DFT results

[hybrid DFT (HSE06)] AgAl3 (P63/mmc): density of states within about 0.2 eV of the Fermi energy = 0.389 states/eV per atom